When Mg2Rh3Ga [P-3m1] is calculated with r2SCAN meta-GGA, the bare plasma frequency ω$_{pl}$ is 6.18 eV, the v$_F$,rms is 7.67 ×10⁵ m/s, the ρ$_0$ × λ is 10.1 ×10⁻¹⁶ Ω m², the minimum unscreened plasma frequency is 5.67 eV, the largest principal plasma frequency is 6.43 eV and the resistivity scaling figure of merit ρλ for the best axis is 9.41 ×10⁻¹⁶ Ω m².
When NbO$_6$SbSr [P$\bar{3}$1c] is calculated with r2SCAN meta-GGA, the nearest-neighbour bond length d(Sb–O) is 1.99 Å, the nearest-neighbour bond length d(Nb–O) is 2.00 Å and the nearest-neighbour bond length d(Sr–O) is 2.56 Å.
We ran r2SCAN+rVV10 on AgAu$_3$Bi$_4$Sr$_2$ [P$\bar{4}$m2] and found that its Bi 6p electron count per atom (filled states) is 3.8 and its centre of gravity of the occupied Bi 6p states with respect to the Fermi energy is -3.19 eV.
We ran r2SCAN meta-GGA on CaRh$_6$Sn$_6$ [Immm] and found that its D(E$_F$) is 0.28 per eV per atom.
We ran r2SCAN+rVV10 on Cs$_2$GeTe$_4$ [Pnma] and found that its second-order elastic constant C$_{11}$ is 24.7 GPa, its second-order elastic constant C$_{12}$ is 9.5 GPa, its second-order elastic constant C$_{13}$ is 9.7 GPa, its second-order elastic constant C$_{22}$ is 45.2 GPa, its second-order elastic constant C$_{23}$ is 7.1 GPa and its second-order elastic constant C$_{33}$ is 32.9 GPa.
When NpO$_6$ScTi [P4$_2$nm] is calculated with r2SCAN meta-GGA, the cell volume per atom is 12.4 Å³ per atom.
We ran r2SCAN meta-GGA on Ba$_2$Hf$_2$O$_7$Sr [I4/mmm] and found that its cell volume per atom is 15.5 Å³ per atom.
We ran r2SCAN meta-GGA on FeIr$_3$Zn$_2$ [Cmmm] and found that its cell volume per atom is 13.5 Å³ per atom.
When I$_3$KLiNa [P2$_1$/m] is calculated with r2SCAN+rVV10, the cell volume per atom is 36.1 Å³ per atom.
When the 121Sb Mössbauer spectrum of GaSbO3 [Cc] is calculated with r2SCAN meta-GGA, the isomeric shift of Sb referred to InSb is -5.30 mm/s, the antimony nuclear quadrupole coupling e²Qq is 15.29 mm/s, the zz component of the Sb electric-field-gradient tensor in its principal axis system is -34.9 ×10²¹ V/m² and the asymmetry parameter η of the Sb EFG tensor is 0.10.
When Ge$_2$W [I4/mmm] is calculated with r2SCAN meta-GGA, the imaginary part of the dielectric constant due to interband transitions at 3 eV is 42 and the imaginary part of the dielectric constant due to interband transitions at 5 eV is 16.
When HfNZr$_4$ [C2/c] is calculated with r2SCAN meta-GGA, the avg. Bader charge (Hf) is -0.65 e, the avg. Bader charge (Zr) is 0.65 e and the avg. Bader charge (N) is -1.96 e.
When CuGaSe$_4$Sn [I$\bar{4}$] is calculated with r2SCAN+rVV10, the second-order elastic constant C$_{16}$ is -0.4 GPa.
We ran r2SCAN+rVV10 shifted to the HSE06 gap on K2Ca2BiP [P4mm] and found that its calculated offset of the absorption onset above the band gap is 0.14 eV, its photon energy at which the direct absorption coefficient reaches 10 μm⁻¹ is 2.53 eV, its coefficient of direct absorption for 589 nm light is 2.1 per μm and its ideal solar conversion efficiency of a 0.5 micron thick PV cell without phonon-assisted absorption is 23.7 %.
We ran r2SCAN meta-GGA on Ta2WGe6 [C222] and found that its D(E$_F$) is 0.25 per eV per atom.
We ran r2SCAN meta-GGA on ordered CuIn$_{0.75}$Al$_{0.25}$Se$_2$ [P1] and found that its pressure derivative of the band gap is 49.7 meV/GPa, its calculated slope of E$_g$ versus the natural logarithm of volume is -3.17 eV and its bulk modulus is 63.7 GPa.